Computed values

SrZn4Ge3 in P4/mmm, neutral Sr vacancy, 32-atom cell, from the pure elements by PBEsol -> defect formation energy 2.82 eV
Pd4Cu3In2 in C2/m, neutral Cu-on-In antisite, 36-atom host supercell, chemical potentials taken from the elemental phases by PBEsol -> defect formation energy 1.18 eV